Ti2Ir3In2 (space group R-3m) was studied in r2SCAN, where its minimum Ti–Ir interatomic distance equals 2.58 Å and its minimum Ir–In interatomic distance equals 2.83 Å.

Within r2SCAN, AgSb2O6 (space group C2/m) is found to have a minimum Sb–O interatomic distance of 1.98 Å and a minimum Ag–O interatomic distance of 2.14 Å.

CuAt (space group I4/m) was studied in r²SCAN+rVV10, where its nearest-neighbour spacing d(Cu–Cu) equals 2.45 Å and its minimum Cu–At interatomic distance equals 2.70 Å.

Within r2SCAN, Sc2Pd7Au3 (space group Fmmm) is found to have a minimum Sc–Pd interatomic distance of 2.79 Å, a minimum Pd–Au interatomic distance of 2.81 Å and a nearest-neighbour spacing d(Pd–Pd) of 2.82 Å.

Y4Bi3Te (space group I4/mmm) was studied in r²SCAN+rVV10, where its minimum Y–Bi interatomic distance equals 3.10 Å and its minimum Y–Te interatomic distance equals 3.13 Å.

Pb2AlUS6 (space group P2_1/c) was studied in r2SCAN, where its minimum Al–S interatomic distance equals 2.43 Å, its minimum U–S interatomic distance equals 2.61 Å and its minimum Pb–S interatomic distance equals 2.90 Å.

Within r2SCAN, AgMnS2 (space group P6_3/mmc) is found to have a minimum Ag–S interatomic distance of 2.36 Å and a minimum Mn–S interatomic distance of 2.44 Å.

Tl3Ce3PaSe8 (space group R-3m) was studied in r²SCAN+rVV10, where its minimum Pa–Se interatomic distance equals 2.88 Å, its minimum Ce–Se interatomic distance equals 2.97 Å and its minimum Tl–Se interatomic distance equals 3.31 Å.